When a Zn atom (neighbours O at 1.90, 2.01 and 2.04 Å; H at 1.63 Å; nearest metal Zn at 2.68 Å; 1.63 Å from the defect) at an O vacancy holding one H (charge 0; as H on metal; the missing O was bonded to 1 In, 1 Ga and 2 Zn; nearest metals Zn at 1.7 Å, In at 2.1 Å, Ga at 2.3 Å, Zn at 2.4 Å and In at 3.4 Å) in amorphous InGaZnO4 (cooled at 270 K/ps) is calculated with LAK on r²SCAN geometries (remark: a learned potential made the glass; it may ionize in a larger cell; this form is never the stable one in HSE06), the s-like net spin within the atom's PAW radius is 0.021 electrons, the l = 1 projected spin population in the atom's PAW augmentation sphere is 0.019 electrons and the on-site d spin population (PAW sphere) is 0.008 electrons.